DFT results

crystal & space group & method & remark & E$_{form}$ [eV per atom] \\
\hline
Hf$_2$Ta$_3$Rh & #166 & SevenNet-l3i5 (machine-learned potential) & - & -0.17 \\
CdZn$_5$STe$_4$Se & #8 & GGA-PBEsol & - & -0.46 \\
Pb5SnS5Te & P3m1 & rMS-RPBEl & doubtful: it includes the strain energy of another functional's geometry & -0.33 \\
Nb$_2$RuMo & #12 & PET-MAD-S 1.6 (machine-learned potential) & - & -0.11 \\
Ca$_2$SeTe & #166 & MACE-MPA-0+D3(BJ) (machine-learned potential) & - & -1.90 \\
rubidium germyl & #160 & GGA-PBEsol & - & -0.14 \\
MgZr$_2$Rh & #99 & WC & - & -0.40 \\
Hf$_2$SnS$_3$Te$_3$ & #156 & r²SCAN & doubtful: it includes the strain energy of another functional's geometry & -0.98 \\
Li$_2$YGaTe$_4$ & #82 & GGA-PBEsol & - & -0.79 \\
delafossite PdCoO$_2$ & #166 & GGA-PBEsol & - & -0.91 \\
Pb$_2$CdSnTe$_4$ & #10 & HSE & - & -0.39 \\
SnMn$_2$S$_6$ & #164 & r2SCAN+rVV10 & - & -0.76 \\
CaMg$_7$Se$_8$ & #216 & GGA-PBEsol & - & -1.26 \\
rubidium dibromoiodate & #194 & rSCAN & doubtful: it includes the strain energy of another functional's geometry & -1.17 \\
Mg$_2$Sc$_2$Au$_4$B & #139 & LDA & doubtful: it includes the strain energy of another functional's geometry & -0.38 \\
MoSi2-type HfPd$_2$ & - & WC & - & -0.83 \\
CdAl$_4$P$_4$S & #160 & GGA-PBEsol & - & -0.59 \\
Ti$_3$Se & #167 & LDA & - & -0.29 \\
HfVGa & #129 & PET-OMat-S (machine-learned potential) & - & -0.34 \\
MgHg$_4$STe$_4$ & #44 & SOGGA & - & -0.29 \\
LaTaNbCu$_2$ & #119 & LDA & doubtful: it includes the strain energy of another functional's geometry & 0.23 \\
LuSc$_3$N$_2$O$_3$ & #8 & r²SCAN & - & -2.88 \\
K2RhO2F & P-3m1 & r²SCAN & - & -1.80 \\
SrRhGe$_3$ & #107 & r²SCAN & - & -0.60 \\
Be$_2$Mg$_3$Se$_5$ & #160 & LAK & doubtful: it includes the strain energy of another functional's geometry & -1.11 \\
MgCdS$_2$ & #122 & MS2 & doubtful: it includes the strain energy of another functional's geometry & -1.09 \\
YRu2GeP & I4mm & HSE & doubtful: it includes the strain energy of another functional's geometry & -1.09 \\
Zr3Ti6CN2 & C2/m & PET-OMat-S (machine-learned potential) & - & -0.83 \\
FePtSi$_2$ & #123 & HSE & - & -0.16 \\
CsK$_2$P & #225 & r2SCAN+D3(BJ) & - & -0.37 \\
YCuPdIn & #216 & BEEF-vdW & - & -0.56 \\
Au2ZnSiS4 & Pmn21 & PBEsol+D3 & - & -0.40 \\